compound  symmetry  theory  shear modulus [GPa]  Young's modulus [GPa]  Poisson ratio  density [g/cm³]  hydrostatic bulk modulus [GPa]  universal anisotropy index  observed
Ta2PtAl3  R-3m  r2SCAN  126  312  0.23  11.4  193  0.03  -
YCu3S3  #148  r2SCAN  38.4  100  0.30  5.10  83.7  0.50  YCu3S3 (trigonal, P-3): density 4.9 g/cm³ (X-ray)